Relaxed structures from a DFT study of these cases:
- a 2-atom Mn cluster on Al(111)
- a single Mn adatom on Al(111)
- a 3-atom Mn cluster on Al(111)
- a 4-atom Mn cluster on Al(111)
- a 5-atom Mn cluster on Al(111)
- a 6-atom Mn cluster on Al(111)

They can include metastable forms and reference structures, such as a clean host or a free molecule. Learned potentials proposed many of the starting structures, and made any amorphous part.

A slab (Al64Mn4, net moment 8.7 μB), relaxed in r2SCAN+rVV10 with the first 32 atoms held:
68
Lattice="11.284 0 0 5.642 9.7722 0 0 0 25.4" pbc="T T F"
Al 1.41 0.814 2
Al 4.232 0.814 2
Al 7.052 0.814 2
Al 9.874 0.814 2
Al 2.821 3.257 2
Al 5.642 3.257 2
Al 8.463 3.257 2
Al 11.284 3.257 2
Al 4.232 5.7 2
Al 7.052 5.7 2
Al 9.874 5.7 2
Al 12.694 5.7 2
Al 5.642 8.143 2
Al 8.463 8.143 2
Al 11.284 8.143 2
Al 14.105 8.143 2
Al 2.821 1.629 4.303
Al 5.642 1.629 4.303
Al 8.463 1.629 4.303
Al 11.284 1.629 4.303
Al 4.232 4.072 4.303
Al 7.052 4.072 4.303
Al 9.874 4.072 4.303
Al 12.694 4.072 4.303
Al 5.642 6.515 4.303
Al 8.463 6.515 4.303
Al 11.284 6.515 4.303
Al 14.105 6.515 4.303
Al 7.052 8.958 4.303
Al 9.874 8.958 4.303
Al 12.694 8.958 4.303
Al 15.516 8.958 4.303
Al 1.411 2.444 6.593
Al 4.228 2.434 6.586
Al 7.054 2.443 6.602
Al 9.865 2.474 6.573
Al 5.642 4.886 6.574
Al 8.463 4.892 6.599
Al 11.283 4.903 6.591
Al 14.095 4.887 6.586
Al 4.232 7.33 6.601
Al 7.057 7.326 6.6
Al 9.874 7.33 6.594
Al 12.685 7.33 6.606
Al 5.665 9.75 6.573
Al 8.477 9.763 6.591
Al 11.281 9.765 6.608
Al 14.079 9.757 6.572
Al 9.877 0.816 8.726
Al 1.484 0.752 8.865
Al 4.238 0.807 8.931
Al 6.992 0.838 8.93
Al 2.854 3.277 8.903
Al 5.624 3.269 8.891
Al 8.402 3.302 8.937
Al 11.265 3.353 8.866
Al 4.232 5.678 8.891
Al 7.042 5.695 8.913
Al 9.856 5.728 8.93
Al 12.69 5.709 8.93
Al 5.647 8.069 8.938
Al 8.476 8.116 8.931
Al 11.271 8.137 8.942
Al 14.093 8.077 8.925
Mn 11.25 0.049 10.924
Mn 8.566 0.051 10.908
Mn 9.896 2.385 10.924
Mn 12.627 2.406 10.898

A slab (Al64Mn4, net moment 1.3 μB), relaxed in r2SCAN+rVV10 with the first 32 atoms held:
68
Lattice="11.284 0 0 5.642 9.7722 0 0 0 25.4" pbc="T T F"
Al 1.41 0.814 2
Al 4.232 0.814 2
Al 7.052 0.814 2
Al 9.874 0.814 2
Al 2.821 3.257 2
Al 5.642 3.257 2
Al 8.463 3.257 2
Al 11.284 3.257 2
Al 4.232 5.7 2
Al 7.052 5.7 2
Al 9.874 5.7 2
Al 12.694 5.7 2
Al 5.642 8.143 2
Al 8.463 8.143 2
Al 11.284 8.143 2
Al 14.105 8.143 2
Al 2.821 1.629 4.303
Al 5.642 1.629 4.303
Al 8.463 1.629 4.303
Al 11.284 1.629 4.303
Al 4.232 4.072 4.303
Al 7.052 4.072 4.303
Al 9.874 4.072 4.303
Al 12.694 4.072 4.303
Al 5.642 6.515 4.303
Al 8.463 6.515 4.303
Al 11.284 6.515 4.303
Al 14.105 6.515 4.303
Al 7.052 8.958 4.303
Al 9.874 8.958 4.303
Al 12.694 8.958 4.303
Al 15.516 8.958 4.303
Al 2.847 0.04 6.572
Al 5.624 0.026 6.606
Al 8.472 0 6.579
Al 4.219 2.416 6.623
Al 7.047 2.443 6.594
Al 9.874 2.457 6.583
Al 12.697 2.488 6.559
Al 2.824 4.891 6.586
Al 5.613 4.863 6.574
Al 8.476 4.892 6.62
Al 11.269 4.915 6.622
Al 4.258 7.331 6.62
Al 7.002 7.307 6.576
Al 9.9 7.299 6.556
Al 12.727 7.312 6.558
Al 5.638 9.756 6.595
Al 8.443 8.116 8.671
Al 1.35 0.961 8.765
Al 6.955 5.54 8.834
Al 11.457 8.16 8.769
Al 7.069 0.815 8.915
Al 9.88 0.824 8.897
Al 5.577 3.138 8.941
Al 8.463 3.238 8.921
Al 2.821 3.274 8.915
Al 11.244 3.338 8.913
Al 4.218 5.687 8.922
Al 12.716 5.706 8.91
Al 14.205 8.148 8.911
Al 9.824 5.736 9.148
Al 5.712 8.138 9.166
Al 4.174 0.666 9.356
Mn 9.964 7.958 10.766
Mn 7.629 9.407 10.8
Mn 7.658 6.828 10.965
Mn 8.93 8.815 12.913

A slab (Al64Mn4, net moment 7.8 μB), relaxed in RPBE with the first 32 atoms held:
68
Lattice="11.4993 0 0 5.7497 9.9587 0 0 0 25.8846" pbc="T T F"
Al 1.437 0.83 2.038
Al 4.313 0.83 2.038
Al 7.187 0.83 2.038
Al 10.062 0.83 2.038
Al 2.875 3.319 2.038
Al 5.75 3.319 2.038
Al 8.624 3.319 2.038
Al 11.499 3.319 2.038
Al 4.313 5.809 2.038
Al 7.187 5.809 2.038
Al 10.062 5.809 2.038
Al 12.936 5.809 2.038
Al 5.75 8.298 2.038
Al 8.625 8.298 2.038
Al 11.499 8.298 2.038
Al 14.374 8.298 2.038
Al 2.875 1.66 4.385
Al 5.75 1.66 4.385
Al 8.625 1.66 4.385
Al 11.499 1.66 4.385
Al 4.313 4.15 4.385
Al 7.187 4.15 4.385
Al 10.062 4.15 4.385
Al 12.936 4.15 4.385
Al 5.75 6.639 4.385
Al 8.625 6.639 4.385
Al 11.499 6.639 4.385
Al 14.374 6.639 4.385
Al 7.187 9.129 4.385
Al 10.062 9.129 4.385
Al 12.936 9.129 4.385
Al 15.812 9.129 4.385
Al 1.436 2.489 6.714
Al 4.299 2.482 6.696
Al 7.188 2.483 6.72
Al 10.056 2.53 6.668
Al 5.743 4.976 6.673
Al 8.62 4.984 6.705
Al 11.501 5.003 6.693
Al 14.361 4.971 6.696
Al 7.189 7.463 6.706
Al 10.063 7.47 6.691
Al 12.932 7.472 6.714
Al 15.806 7.473 6.719
Al 5.782 9.934 6.668
Al 8.645 9.949 6.693
Al 14.339 9.939 6.679
Al 11.5 9.953 6.715
Al 10.076 0.838 8.814
Al 1.533 0.734 9.012
Al 5.715 3.326 9.024
Al 11.462 3.451 9.012
Al 4.3 5.776 9.024
Al 7.164 5.796 9.041
Al 4.324 0.818 9.063
Al 7.121 0.856 9.112
Al 2.892 3.33 9.083
Al 8.542 3.376 9.097
Al 10.034 5.845 9.064
Al 12.931 5.825 9.063
Al 5.755 8.2 9.098
Al 14.362 8.228 9.11
Al 8.641 8.258 9.064
Al 11.483 8.29 9.08
Mn 8.804 0.101 10.975
Mn 11.412 0.072 10.976
Mn 10.079 2.377 10.976
Mn 12.786 2.404 10.979

A slab (Al64Mn4, net moment 7 μB), relaxed in PBEsol with the first 32 atoms held:
68
Lattice="11.3542 0 0 5.6771 9.833 0 0 0 25.558" pbc="T T F"
Al 1.419 0.819 2.012
Al 4.258 0.819 2.012
Al 7.096 0.819 2.012
Al 9.935 0.819 2.012
Al 2.838 3.277 2.012
Al 5.677 3.277 2.012
Al 8.516 3.277 2.012
Al 11.354 3.277 2.012
Al 4.258 5.735 2.012
Al 7.096 5.735 2.012
Al 9.935 5.735 2.012
Al 12.773 5.735 2.012
Al 5.677 8.194 2.012
Al 8.516 8.194 2.012
Al 11.354 8.194 2.012
Al 14.193 8.194 2.012
Al 2.838 1.639 4.33
Al 5.677 1.639 4.33
Al 8.516 1.639 4.33
Al 11.354 1.639 4.33
Al 4.258 4.097 4.33
Al 7.096 4.097 4.33
Al 9.935 4.097 4.33
Al 12.773 4.097 4.33
Al 5.677 6.556 4.33
Al 8.516 6.556 4.33
Al 11.354 6.556 4.33
Al 14.193 6.556 4.33
Al 7.096 9.014 4.33
Al 9.935 9.014 4.33
Al 12.773 9.014 4.33
Al 15.613 9.014 4.33
Al 4.244 2.449 6.626
Al 1.419 2.458 6.621
Al 7.095 2.451 6.65
Al 9.925 2.506 6.564
Al 5.67 4.912 6.602
Al 8.509 4.923 6.637
Al 14.178 4.909 6.626
Al 11.355 4.952 6.616
Al 7.098 7.366 6.638
Al 9.934 7.375 6.621
Al 12.77 7.379 6.641
Al 15.606 7.377 6.649
Al 5.713 9.802 6.565
Al 8.546 9.817 6.616
Al 11.357 9.828 6.642
Al 14.156 9.812 6.589
Al 9.968 0.838 8.657
Al 1.513 0.713 8.874
Al 5.638 3.279 8.93
Al 11.306 3.412 8.874
Al 4.239 5.702 8.93
Al 7.069 5.721 8.948
Al 4.271 0.805 8.974
Al 7.046 0.839 9.021
Al 2.84 3.278 8.985
Al 8.433 3.326 9.004
Al 9.904 5.768 8.979
Al 12.767 5.754 8.974
Al 5.676 8.099 9.005
Al 14.183 8.139 9.018
Al 8.527 8.152 8.979
Al 11.34 8.186 8.982
Mn 11.251 0.12 10.743
Mn 9.985 2.307 10.742
Mn 12.558 2.336 10.747
Mn 8.785 0.151 10.761

A slab (Al64Mn4, net moment 2.4 μB), relaxed in RPBE with the first 32 atoms held:
68
Lattice="11.4993 0 0 5.7497 9.9587 0 0 0 25.8846" pbc="T T F"
Al 1.437 0.83 2.038
Al 4.313 0.83 2.038
Al 7.187 0.83 2.038
Al 10.062 0.83 2.038
Al 2.875 3.319 2.038
Al 5.75 3.319 2.038
Al 8.624 3.319 2.038
Al 11.499 3.319 2.038
Al 4.313 5.809 2.038
Al 7.187 5.809 2.038
Al 10.062 5.809 2.038
Al 12.936 5.809 2.038
Al 5.75 8.298 2.038
Al 8.625 8.298 2.038
Al 11.499 8.298 2.038
Al 14.374 8.298 2.038
Al 2.875 1.66 4.385
Al 5.75 1.66 4.385
Al 8.625 1.66 4.385
Al 11.499 1.66 4.385
Al 4.313 4.15 4.385
Al 7.187 4.15 4.385
Al 10.062 4.15 4.385
Al 12.936 4.15 4.385
Al 5.75 6.639 4.385
Al 8.625 6.639 4.385
Al 11.499 6.639 4.385
Al 14.374 6.639 4.385
Al 7.187 9.129 4.385
Al 10.062 9.129 4.385
Al 12.936 9.129 4.385
Al 15.812 9.129 4.385
Al 5.728 0.022 6.738
Al 8.634 0.004 6.677
Al 2.896 0.055 6.671
Al 4.297 2.463 6.723
Al 7.176 2.489 6.698
Al 10.055 2.507 6.682
Al 12.933 2.532 6.677
Al 5.711 4.949 6.683
Al 8.639 4.992 6.744
Al 11.48 5.007 6.732
Al 14.372 4.985 6.689
Al 7.108 7.433 6.671
Al 10.11 7.429 6.659
Al 4.335 7.475 6.726
Al 12.968 7.452 6.677
Al 5.747 9.944 6.717
Al 8.588 8.238 8.733
Al 7.209 0.831 9.048
Al 10.063 0.851 9.03
Al 1.356 1.002 8.959
Al 11.448 3.417 9.046
Al 7.071 5.618 8.989
Al 11.721 8.313 8.968
Al 14.503 8.313 9.045
Al 5.661 3.159 9.079
Al 2.882 3.34 9.053
Al 8.618 3.303 9.061
Al 4.308 5.803 9.068
Al 12.973 5.809 9.057
Al 10.01 5.834 9.398
Al 5.832 8.312 9.425
Al 4.245 0.616 9.615
Mn 10.039 8.088 10.779
Mn 7.841 9.471 10.809
Mn 7.825 6.973 11.064
Mn 9.13 9.008 12.836

A slab (Al64Mn4, net moment 3.4 μB), relaxed in PBEsol with the first 32 atoms held:
68
Lattice="11.3542 0 0 5.6771 9.833 0 0 0 25.558" pbc="T T F"
Al 1.419 0.819 2.012
Al 4.258 0.819 2.012
Al 7.096 0.819 2.012
Al 9.935 0.819 2.012
Al 2.838 3.277 2.012
Al 5.677 3.277 2.012
Al 8.516 3.277 2.012
Al 11.354 3.277 2.012
Al 4.258 5.735 2.012
Al 7.096 5.735 2.012
Al 9.935 5.735 2.012
Al 12.773 5.735 2.012
Al 5.677 8.194 2.012
Al 8.516 8.194 2.012
Al 11.354 8.194 2.012
Al 14.193 8.194 2.012
Al 2.838 1.639 4.33
Al 5.677 1.639 4.33
Al 8.516 1.639 4.33
Al 11.354 1.639 4.33
Al 4.258 4.097 4.33
Al 7.096 4.097 4.33
Al 9.935 4.097 4.33
Al 12.773 4.097 4.33
Al 5.677 6.556 4.33
Al 8.516 6.556 4.33
Al 11.354 6.556 4.33
Al 14.193 6.556 4.33
Al 7.096 9.014 4.33
Al 9.935 9.014 4.33
Al 12.773 9.014 4.33
Al 15.613 9.014 4.33
Al 8.529 0.006 6.604
Al 2.858 0.056 6.566
Al 7.08 2.462 6.63
Al 9.925 2.473 6.607
Al 12.764 2.494 6.616
Al 5.637 4.884 6.613
Al 14.184 4.919 6.614
Al 7.014 7.335 6.574
Al 9.996 7.335 6.557
Al 12.813 7.352 6.605
Al 5.676 9.822 6.645
Al 5.657 0.028 6.657
Al 4.237 2.433 6.651
Al 8.528 4.932 6.674
Al 11.336 4.934 6.67
Al 4.279 7.383 6.651
Al 8.504 8.127 8.58
Al 9.954 0.836 8.942
Al 1.369 0.965 8.886
Al 6.97 5.544 8.908
Al 11.586 8.222 8.856
Al 7.128 0.814 8.951
Al 5.572 3.085 8.996
Al 2.839 3.304 8.958
Al 8.499 3.25 8.962
Al 11.307 3.348 8.952
Al 4.251 5.732 8.963
Al 12.788 5.745 8.988
Al 14.338 8.209 8.951
Al 9.861 5.711 9.284
Al 5.787 8.197 9.375
Al 4.242 0.544 9.711
Mn 9.894 7.9 10.537
Mn 7.804 9.251 10.586
Mn 7.795 6.933 10.86
Mn 9.281 9.145 12.303

A slab (Al64Mn5, net moment 12.5 μB), relaxed in r2SCAN+rVV10 with the first 32 atoms held:
69
Lattice="11.284 0 0 5.642 9.7722 0 0 0 25.4" pbc="T T F"
Al 1.41 0.814 2
Al 4.232 0.814 2
Al 7.052 0.814 2
Al 9.874 0.814 2
Al 2.821 3.257 2
Al 5.642 3.257 2
Al 8.463 3.257 2
Al 11.284 3.257 2
Al 4.232 5.7 2
Al 7.052 5.7 2
Al 9.874 5.7 2
Al 12.694 5.7 2
Al 5.642 8.143 2
Al 8.463 8.143 2
Al 11.284 8.143 2
Al 14.105 8.143 2
Al 2.821 1.629 4.303
Al 5.642 1.629 4.303
Al 8.463 1.629 4.303
Al 11.284 1.629 4.303
Al 4.232 4.072 4.303
Al 7.052 4.072 4.303
Al 9.874 4.072 4.303
Al 12.694 4.072 4.303
Al 5.642 6.515 4.303
Al 8.463 6.515 4.303
Al 11.284 6.515 4.303
Al 14.105 6.515 4.303
Al 7.052 8.958 4.303
Al 9.874 8.958 4.303
Al 12.694 8.958 4.303
Al 15.516 8.958 4.303
Al 1.44 2.463 6.526
Al 5.631 9.729 6.532
Al 4.232 2.418 6.621
Al 7.045 2.449 6.596
Al 9.862 2.493 6.562
Al 5.638 4.903 6.568
Al 8.469 4.871 6.626
Al 11.298 4.909 6.593
Al 14.117 4.928 6.58
Al 7.035 7.323 6.605
Al 9.893 7.295 6.568
Al 12.72 7.347 6.609
Al 11.242 9.749 6.579
Al 8.502 9.761 6.581
Al 14.068 9.755 6.587
Al 15.521 7.371 6.671
Al 1.354 0.731 8.669
Al 9.878 0.884 8.685
Al 6.778 0.793 8.826
Al 11.485 3.316 8.794
Al 8.548 7.945 8.801
Al 5.596 3.287 8.889
Al 2.921 3.407 8.857
Al 7.059 5.631 8.906
Al 4.259 5.785 8.924
Al 12.755 5.795 8.924
Al 11.262 8.086 8.904
Al 9.899 5.529 9.019
Al 8.325 3.156 9.083
Al 14.144 8.265 9.135
Al 4.037 0.841 9.245
Al 5.755 8.076 9.17
Mn 8.38 0.776 10.804
Mn 1.655 2.193 10.777
Mn 7.848 9.276 10.843
Mn 10.171 2.821 10.9
Mn 11.009 0.305 10.986

A slab (Al64Mn5, net moment 12.9 μB), relaxed in r2SCAN+rVV10 with the first 32 atoms held:
69
Lattice="11.284 0 0 5.642 9.7722 0 0 0 25.4" pbc="T T F"
Al 1.41 0.814 2
Al 4.232 0.814 2
Al 7.052 0.814 2
Al 9.874 0.814 2
Al 2.821 3.257 2
Al 5.642 3.257 2
Al 8.463 3.257 2
Al 11.284 3.257 2
Al 4.232 5.7 2
Al 7.052 5.7 2
Al 9.874 5.7 2
Al 12.694 5.7 2
Al 5.642 8.143 2
Al 8.463 8.143 2
Al 11.284 8.143 2
Al 14.105 8.143 2
Al 2.821 1.629 4.303
Al 5.642 1.629 4.303
Al 8.463 1.629 4.303
Al 11.284 1.629 4.303
Al 4.232 4.072 4.303
Al 7.052 4.072 4.303
Al 9.874 4.072 4.303
Al 12.694 4.072 4.303
Al 5.642 6.515 4.303
Al 8.463 6.515 4.303
Al 11.284 6.515 4.303
Al 14.105 6.515 4.303
Al 7.052 8.958 4.303
Al 9.874 8.958 4.303
Al 12.694 8.958 4.303
Al 15.516 8.958 4.303
Al 5.678 0.021 6.623
Al 8.431 0.004 6.571
Al 4.213 2.429 6.555
Al 7.039 2.413 6.571
Al 9.926 2.474 6.567
Al 12.683 2.474 6.597
Al 2.834 4.894 6.579
Al 5.668 4.913 6.6
Al 8.453 4.933 6.57
Al 11.305 4.861 6.597
Al 4.268 7.338 6.6
Al 12.672 7.321 6.556
Al 9.873 7.359 6.562
Al 5.678 9.741 6.57
Al 8.489 9.757 6.562
Al 7.041 7.322 6.71
Al 9.889 0.796 8.703
Al 8.455 3.281 8.703
Al 1.543 0.845 8.767
Al 5.514 3.239 8.767
Al 9.966 5.801 8.767
Al 14.025 8.042 8.767
Al 4.277 0.802 8.906
Al 2.775 3.277 8.898
Al 4.258 5.716 8.923
Al 12.688 5.651 8.898
Al 11.296 8.19 8.907
Al 8.476 8.151 8.953
Al 7.106 0.845 9.333
Al 7.081 5.665 9.274
Al 5.625 8.187 9.274
Al 11.239 3.232 9.368
Mn 11.446 0.731 10.88
Mn 9.173 2.039 10.933
Mn 6.886 3.313 10.89
Mn 9.177 4.662 10.88
Mn 14.775 9.194 10.89

A slab (Al64Mn5, net moment 2.8 μB), relaxed in r2SCAN+rVV10 with the first 32 atoms held:
69
Lattice="11.284 0 0 5.642 9.7722 0 0 0 25.4" pbc="T T F"
Al 1.41 0.814 2
Al 4.232 0.814 2
Al 7.052 0.814 2
Al 9.874 0.814 2
Al 2.821 3.257 2
Al 5.642 3.257 2
Al 8.463 3.257 2
Al 11.284 3.257 2
Al 4.232 5.7 2
Al 7.052 5.7 2
Al 9.874 5.7 2
Al 12.694 5.7 2
Al 5.642 8.143 2
Al 8.463 8.143 2
Al 11.284 8.143 2
Al 14.105 8.143 2
Al 2.821 1.629 4.303
Al 5.642 1.629 4.303
Al 8.463 1.629 4.303
Al 11.284 1.629 4.303
Al 4.232 4.072 4.303
Al 7.052 4.072 4.303
Al 9.874 4.072 4.303
Al 12.694 4.072 4.303
Al 5.642 6.515 4.303
Al 8.463 6.515 4.303
Al 11.284 6.515 4.303
Al 14.105 6.515 4.303
Al 7.052 8.958 4.303
Al 9.874 8.958 4.303
Al 12.694 8.958 4.303
Al 15.516 8.958 4.303
Al 14.047 9.746 6.543
Al 0.008 0.003 6.555
Al 2.83 0.001 6.577
Al 5.653 0.011 6.635
Al 7.046 2.445 6.591
Al 4.218 2.456 6.566
Al 9.882 2.463 6.606
Al 12.658 2.453 6.641
Al 5.636 4.9 6.605
Al 8.462 4.922 6.567
Al 11.267 4.856 6.615
Al 14.091 4.887 6.612
Al 4.258 7.303 6.566
Al 7.072 7.333 6.588
Al 9.891 7.344 6.595
Al 12.657 7.302 6.584
Al 9.703 0.715 8.713
Al 14.103 7.919 8.748
Al 8.408 3.427 8.803
Al 5.769 8.198 8.836
Al 1.533 0.816 8.886
Al 4.26 0.853 8.897
Al 2.796 3.257 8.916
Al 5.6 3.323 8.884
Al 12.617 5.57 8.938
Al 9.907 5.739 8.912
Al 7.047 5.781 8.947
Al 8.578 8.158 8.9
Al 4.245 5.652 9.013
Al 11.4 8.212 9.034
Al 6.985 1.017 9.062
Al 11.182 3.044 9.311
Mn 11.113 0.291 10.77
Mn 13.84 9.342 10.792
Mn 9.072 2.07 10.885
Mn 4.404 7.561 10.982
Mn 9.59 0.126 12.8

A slab (Al64Mn5, net moment 10.3 μB), relaxed in r2SCAN+rVV10 with the first 32 atoms held:
69
Lattice="11.284 0 0 5.642 9.7722 0 0 0 25.4" pbc="T T F"
Al 1.41 0.814 2
Al 4.232 0.814 2
Al 7.052 0.814 2
Al 9.874 0.814 2
Al 2.821 3.257 2
Al 5.642 3.257 2
Al 8.463 3.257 2
Al 11.284 3.257 2
Al 4.232 5.7 2
Al 7.052 5.7 2
Al 9.874 5.7 2
Al 12.694 5.7 2
Al 5.642 8.143 2
Al 8.463 8.143 2
Al 11.284 8.143 2
Al 14.105 8.143 2
Al 2.821 1.629 4.303
Al 5.642 1.629 4.303
Al 8.463 1.629 4.303
Al 11.284 1.629 4.303
Al 4.232 4.072 4.303
Al 7.052 4.072 4.303
Al 9.874 4.072 4.303
Al 12.694 4.072 4.303
Al 5.642 6.515 4.303
Al 8.463 6.515 4.303
Al 11.284 6.515 4.303
Al 14.105 6.515 4.303
Al 7.052 8.958 4.303
Al 9.874 8.958 4.303
Al 12.694 8.958 4.303
Al 15.516 8.958 4.303
Al 4.236 7.316 6.429
Al 8.439 0.062 6.528
Al 12.617 7.27 6.549
Al 11.297 9.727 6.524
Al 2.827 0.015 6.56
Al 11.31 0.072 6.569
Al 4.253 2.385 6.575
Al 1.449 2.458 6.563
Al 5.616 4.828 6.607
Al 2.822 4.88 6.637
Al 8.427 4.889 6.632
Al 7.113 7.315 6.551
Al 9.868 2.467 6.656
Al 11.269 4.877 6.695
Al 9.841 7.288 6.752
Al 7.031 2.404 7.114
Mn 4.243 5.942 8.57
Al 5.631 8.123 8.577
Al 14.13 8.112 8.552
Al 2.718 1.743 8.932
Al 6.871 5.552 8.946
Al 5.239 0.782 9.028
Al 9.491 0.933 9.03
Al 11.561 2.846 8.995
Al 8.567 8.771 9.048
Al 4.892 3.505 9.092
Al 9.11 3.854 9.064
Al 11.335 7.848 9.05
Al 13.605 4.509 9.383
Al 7.162 2.375 9.992
Al 9.263 6.372 10.016
Al 0.715 0.368 10.198
Al 13.018 9.531 10.546
Mn 13.357 6.85 10.659
Mn 6.916 7.557 10.719
Mn 15.551 8.601 10.76
Mn 4.703 5.948 10.918

A slab (Al64Mn5, net moment 11.4 μB), relaxed in RPBE with the first 32 atoms held:
69
Lattice="11.4993 0 0 5.7497 9.9587 0 0 0 25.8846" pbc="T T F"
Al 1.437 0.83 2.038
Al 4.313 0.83 2.038
Al 7.187 0.83 2.038
Al 10.062 0.83 2.038
Al 2.875 3.319 2.038
Al 5.75 3.319 2.038
Al 8.624 3.319 2.038
Al 11.499 3.319 2.038
Al 4.313 5.809 2.038
Al 7.187 5.809 2.038
Al 10.062 5.809 2.038
Al 12.936 5.809 2.038
Al 5.75 8.298 2.038
Al 8.625 8.298 2.038
Al 11.499 8.298 2.038
Al 14.374 8.298 2.038
Al 2.875 1.66 4.385
Al 5.75 1.66 4.385
Al 8.625 1.66 4.385
Al 11.499 1.66 4.385
Al 4.313 4.15 4.385
Al 7.187 4.15 4.385
Al 10.062 4.15 4.385
Al 12.936 4.15 4.385
Al 5.75 6.639 4.385
Al 8.625 6.639 4.385
Al 11.499 6.639 4.385
Al 14.374 6.639 4.385
Al 7.187 9.129 4.385
Al 10.062 9.129 4.385
Al 12.936 9.129 4.385
Al 15.812 9.129 4.385
Al 1.471 2.509 6.632
Al 5.731 9.909 6.611
Al 4.311 2.465 6.744
Al 7.183 2.482 6.743
Al 10.039 2.553 6.668
Al 5.749 4.997 6.675
Al 8.624 4.957 6.732
Al 11.501 5.007 6.705
Al 14.385 5.023 6.69
Al 10.074 7.436 6.687
Al 7.171 7.474 6.742
Al 12.962 7.485 6.71
Al 11.464 9.939 6.703
Al 14.325 9.934 6.71
Al 8.69 9.956 6.703
Al 15.824 7.515 6.793
Al 1.351 0.69 8.774
Al 10.08 0.911 8.787
Al 11.746 3.385 8.931
Al 5.677 3.354 9.043
Al 2.981 3.502 9.039
Al 7.204 5.695 9.049
Al 8.73 8.057 9.011
Al 6.798 0.801 9.063
Al 4.346 5.906 9.071
Al 13.005 5.93 9.058
Al 11.473 8.218 9.057
Al 10.068 5.559 9.184
Al 8.416 3.148 9.341
Al 14.45 8.438 9.328
Al 5.918 8.155 9.439
Al 4.021 0.904 9.564
Mn 1.663 2.154 10.848
Mn 8.604 0.71 10.872
Mn 7.904 9.473 10.948
Mn 10.402 2.705 10.953
Mn 11.222 0.294 11.055

A slab (Al64Mn5, net moment 10.4 μB), relaxed in PBEsol with the first 32 atoms held:
69
Lattice="11.3542 0 0 5.6771 9.833 0 0 0 25.558" pbc="T T F"
Al 1.419 0.819 2.012
Al 4.258 0.819 2.012
Al 7.096 0.819 2.012
Al 9.935 0.819 2.012
Al 2.838 3.277 2.012
Al 5.677 3.277 2.012
Al 8.516 3.277 2.012
Al 11.354 3.277 2.012
Al 4.258 5.735 2.012
Al 7.096 5.735 2.012
Al 9.935 5.735 2.012
Al 12.773 5.735 2.012
Al 5.677 8.194 2.012
Al 8.516 8.194 2.012
Al 11.354 8.194 2.012
Al 14.193 8.194 2.012
Al 2.838 1.639 4.33
Al 5.677 1.639 4.33
Al 8.516 1.639 4.33
Al 11.354 1.639 4.33
Al 4.258 4.097 4.33
Al 7.096 4.097 4.33
Al 9.935 4.097 4.33
Al 12.773 4.097 4.33
Al 5.677 6.556 4.33
Al 8.516 6.556 4.33
Al 11.354 6.556 4.33
Al 14.193 6.556 4.33
Al 7.096 9.014 4.33
Al 9.935 9.014 4.33
Al 12.773 9.014 4.33
Al 15.613 9.014 4.33
Al 1.454 2.489 6.541
Al 5.655 9.78 6.504
Al 9.915 2.531 6.569
Al 5.679 4.922 6.605
Al 11.357 4.954 6.63
Al 14.208 4.955 6.626
Al 9.942 7.342 6.623
Al 12.794 7.387 6.639
Al 8.584 9.824 6.609
Al 11.321 9.814 6.641
Al 14.133 9.802 6.615
Al 4.256 2.431 6.685
Al 7.096 2.445 6.689
Al 8.513 4.893 6.661
Al 7.085 7.371 6.669
Al 15.622 7.414 6.723
Al 1.319 0.702 8.619
Al 9.943 0.903 8.63
Al 11.589 3.359 8.821
Al 8.61 7.976 8.939
Al 6.703 0.787 8.999
Al 5.606 3.299 8.965
Al 2.936 3.451 8.966
Al 7.123 5.608 8.96
Al 4.298 5.819 8.978
Al 12.847 5.863 8.968
Al 11.322 8.12 8.97
Al 9.939 5.504 9.083
Al 14.286 8.341 9.234
Al 8.329 3.093 9.282
Al 5.849 8.05 9.287
Al 3.928 0.889 9.521
Mn 1.59 2.082 10.636
Mn 8.561 0.691 10.671
Mn 10.322 2.532 10.744
Mn 7.675 9.416 10.718
Mn 11.074 0.289 10.773

A slab (Al64Mn5, net moment 1.7 μB), relaxed in RPBE with the first 32 atoms held:
69
Lattice="11.4993 0 0 5.7497 9.9587 0 0 0 25.8846" pbc="T T F"
Al 1.437 0.83 2.038
Al 4.313 0.83 2.038
Al 7.187 0.83 2.038
Al 10.062 0.83 2.038
Al 2.875 3.319 2.038
Al 5.75 3.319 2.038
Al 8.624 3.319 2.038
Al 11.499 3.319 2.038
Al 4.313 5.809 2.038
Al 7.187 5.809 2.038
Al 10.062 5.809 2.038
Al 12.936 5.809 2.038
Al 5.75 8.298 2.038
Al 8.625 8.298 2.038
Al 11.499 8.298 2.038
Al 14.374 8.298 2.038
Al 2.875 1.66 4.385
Al 5.75 1.66 4.385
Al 8.625 1.66 4.385
Al 11.499 1.66 4.385
Al 4.313 4.15 4.385
Al 7.187 4.15 4.385
Al 10.062 4.15 4.385
Al 12.936 4.15 4.385
Al 5.75 6.639 4.385
Al 8.625 6.639 4.385
Al 11.499 6.639 4.385
Al 14.374 6.639 4.385
Al 7.187 9.129 4.385
Al 10.062 9.129 4.385
Al 12.936 9.129 4.385
Al 15.812 9.129 4.385
Al 14.293 9.908 6.618
Al 0.022 0 6.669
Al 2.877 0.011 6.698
Al 4.297 2.511 6.667
Al 7.188 2.484 6.724
Al 10.079 2.521 6.723
Al 5.74 4.998 6.708
Al 8.623 5.016 6.679
Al 11.48 4.951 6.715
Al 14.362 4.987 6.726
Al 4.352 7.436 6.682
Al 12.874 7.442 6.7
Al 7.21 7.473 6.698
Al 10.078 7.496 6.692
Al 5.759 0.018 6.768
Al 12.897 2.495 6.779
Al 9.818 0.693 8.786
Al 14.373 7.999 8.872
Al 4.35 0.905 9.042
Al 5.694 3.431 9.012
Al 8.581 3.541 8.981
Al 10.127 5.883 9.049
Al 8.812 8.324 9.047
Al 5.941 8.373 9.006
Al 1.607 0.831 9.12
Al 2.849 3.333 9.059
Al 12.841 5.643 9.083
Al 7.198 5.915 9.088
Al 4.351 5.773 9.242
Al 7.085 1.147 9.328
Al 11.702 8.462 9.29
Al 11.371 2.985 9.566
Mn 11.222 0.298 10.794
Mn 14.156 9.536 10.806
Mn 9.226 2.038 10.947
Mn 15.948 7.816 11.063
Mn 9.743 0.184 12.774
